Computed values

With HSE, we obtain for Hg3PbS4 [P-43m] (remark: doubtful: the cell and its end members may not have kept one structure) a HgS–PbS mixing energy (F4̄3m endmembers as reference) of 23.33 meV/atom.